DFT-r2SCAN predicts that Hg$_3$Ni in Cmme has a bulk modulus of 74 GPa.